First-principles data

At the r2SCAN level, K2MgS4Si (space group I-42m) shows an ion-clamped dielectric constant (r²SCAN) of 3.86. At the r2SCAN level, lithium iron hydride (Li2FeH4) (space group I4/mmm) shows a volume of 7.2 A^3/atom. At the r2SCAN level, FeCrS3 (space group R3c) shows a formation energy from the elements of -0.73 eV atom⁻¹. According to r2SCAN, La3Al intermetallic (space group Pm-3m) has a volume of 31.0 A^3/atom. At the r2SCAN level, niobium manganese germanide (NbMn6Ge6) (space group P6/mmm) shows a density of 7.88 g/cm^3, a decomposition energy ΔEd (compound minus competing phases) of 30 meV per atom, an energy of cohesion of 3.96 eV atom⁻¹ and a total density of states (TDOS) at EF of 0.24 per eV per atom. According to PBE, Ti7Pt2B10 (space group Cmmm) has a G of 182.7 GPa and a Young's modulus of 435 GPa. At the r2SCAN level, molybdenum iron boride (MoFeB) (space group Pnma) shows a volume of 10.5 A^3/atom. According to r2SCAN, RuVO4 (space group Cmmm) has a density of 5.90 g/cm^3, a decomposition energy ΔEd (compound minus competing phases) of 34 meV per atom, an energy of cohesion of 5.60 eV atom⁻¹ and a total density of states (TDOS) at EF of 0.45 per eV per atom.